[DFT-r2SCAN] FeMo3Nb4 (Pmmm, no. 47), Cr_Mo center (14-fold site), 1 in every 12 substituted (remark: doubtful): total spin magnetic moment of the cell = 5.737 μ_B